Simulation summary

At the rev-vdW-DF2 level, Cl elimination from adsorbed RhCl3 to adsorbed RhCl2 on Si-terminated RhSi(011) (MnP-type, lattice axes b < a < c) carrying 15.2 H/nm² (lateral cell area: 1.58 nm²) (remark: the saddle has no imaginary mode on a rigid slab) shows a d(Rh–Cl) at the transition state for the bond being cleaved of 3.26 Å, a net atomic Bader charges summed over the adsorbate in the transition state of -1.28 e and a ZPE correction to the forward barrier of -0.01 eV.